DFT results

compound & space group & system & theory & remark & calculated band-gap energy [eV] & expt. \\
\hline
Hf2WAl3 & R-3m & -1.5% uniaxial strain along [0001] & r2SCAN+SOC & - & 0.00 & - \\
tetragonal Zn₂CdHgS₄ & P4̄2m, tetragonal & - & HSE06 hybrid DFT & - & 1.98 & - \\
tetragonal Mo₂Co & I4/mcm, tetragonal & same cell size and shape as Ta₂Co & HSE06 hybrid DFT & - & 0.00 & - \\
orthorhombic In₃AlP₂Sb₂ & Pmm2, orthorhombic & - & SCAN0 & - & 1.56 & - \\
Fe5Si & C2/m & - & PBEsol+DMFT & - & 0.00 & - \\
greenockite (CdS) & - & - & B3LYP & - & 2.54 & band gap 2.42 eV (wurtzite, at Γ) \\
hexagonal Sc₄SbGaN₂ & P6̄m2, hexagonal & - & optB86b-vdW & - & 0.00 & - \\
monoclinic In₂Sn & C2/m, monoclinic & - & HSEsol & doubtful: it relaxed to a cell whose proportions differ from the given one's by over 8% & 0.00 & - \\
normal spinel Mg₂TiO₄ & Fd3̄m, cubic & - & HSE06 hybrid DFT & - & 6.38 & - \\
tetragonal ZnHfN₂ & I4̄2d, tetragonal & under biaxial strain of +0.8% in the (001) plane & HSE06 hybrid DFT & - & 3.29 & - \\
cubic Li₃Tl & Fm3̄m, cubic & under biaxial strain of -0.5% in the (111) plane & HSE06 hybrid DFT & - & 0.00 & - \\
tetragonal CrRh₄ & I4/m, tetragonal & uniaxially strained by +1% along [100], zero transverse strain & MGGAC & - & 0.00 & - \\